First-principles data

compound  case  theory  remark  trap energy ET − EV for the +2/0 transition, with EV of 4H-SiC [eV]
O vacancy near the SiO2/4H-SiC interface on the polar basal-plane faces  3.1 Å into the amorphous SiO2 from interface 1, the Si face (0001) of 4H-SiC against SiO2, site bonded to 2 Si  TASK  one site in one model; the same calculation in HSE06 missed its lab check  0.07